crystal, space group, case, functional, work function [eV]
GaLaSb₂, "C222₁, No. 20", "(110) surface, 8.5 Å thick film", DFT (r2SCAN), 4.52